Calculated properties

| compound | symmetry | case | theory | average DOS within approximately ±0.2 eV of the Fermi level [states/eV per atom] |
|---|---|---|---|---|
| trigonal Ru3CuAl2 (10-10) | P-3m1, no. 164 | 10.9 Å film | HSE | 0.539 |